CsK2Ag3C6 [C2/m] by DFT (r2SCAN) → ΔH$_f$ 0.3 eV atom⁻¹
Ta$_3$W$_2$Mo$_3$ [Pmmm] by MN15-L → near-Fermi-level density of states (DOS, window half-width ≈ 0.2 eV) 0.491 states/eV per atom
MgTaRu$_2$ [Fm-3m] by DFT (r2SCAN) → mean atomic volume 15 A^3/atom
La$_3$CoO [Pm-3m] by DFT (PBEsol) → ΔH$_f$ -0.9 eV atom⁻¹
Zr$_4$FeNiSb$_2$ [Pm], lattice parameters set to Zr$_4$FeNiAs$_2$ values by DFT (r2SCAN) → near-Fermi-level density of states (DOS, window half-width ≈ 0.2 eV) 0.701 states/eV per atom
Ca$_2$MnSe$_3$ [Cmcm], antiferromagnetic order between adjacent (001) planes by evGW@r2SCAN → calculated direct band gap 4.019 eV
Zr$_3$CrSe$_6$ [R-3] by PET-OMat-S (machine-learned potential) → VRH shear modulus G 41.17 GPa, Hill Young's modulus E$_H$ 95.95 GPa, elastic constant C$_{11}$ 105.4 GPa, elastic constant C$_{12}$ 19.95 GPa, elastic constant C$_{13}$ 24.83 GPa, elastic constant C$_{33}$ 81.71 GPa
MnIrCoGe [F-43m] by hybrid DFT (HSE06) → bulk modulus K 181 GPa